MEAM (force field) gives Mn5Fe (space group Cm) a Hill-averaged shear modulus G$_{H}$ of 36.30 GPa, a VRH Young's modulus of 100.3 GPa, a VRH Poisson's ratio of 0.382, a longitudinal wave velocity of the polycrystalline aggregate of 5.056 km/s, a polycrystalline shear wave velocity of 2.211 km/s and an elastic-constant Debye temperature T$_{D}$ of 321.9 K.
PET-OMat-S (machine-learned potential) predicts that PbCd2HgSe4 (space group Ama2) has a Hill-averaged shear modulus G$_{H}$ of 6.97 GPa, a VRH Young's modulus of 19.72 GPa, a maximum phonon frequency at Γ (simulation cell) of 168.3 cm⁻¹, a configurational energy (I$\bar{4}$2m ordering taken as zero) of 0.283 meV/atom, a VRH Poisson's ratio of 0.415 and a longitudinal wave velocity of the polycrystalline aggregate of 2.825 km/s.
DFT-PBEsol gives IrPd$_{3}$ (space group #221) a Hill-averaged shear modulus G$_{H}$ of 97.37 GPa, a VRH Young's modulus of 258.6 GPa, an elastic constant C$_{11}$ of 333.5 GPa, an elastic constant C$_{12}$ of 208.3 GPa, an elastic constant C$_{44}$ of 131.0 GPa and a VRH Poisson's ratio of 0.328.
PET-OMat-S (machine-learned potential) gives CoPt2Cu (space group P4/mmm) a Hill-averaged shear modulus G$_{H}$ of 78.80 GPa, a VRH Young's modulus of 207.2 GPa, an elastic constant C$_{11}$ of 329.7 GPa, an elastic constant C$_{12}$ of 92.90 GPa, an elastic constant C$_{13}$ of 149.7 GPa and an elastic constant C$_{33}$ of 238.2 GPa.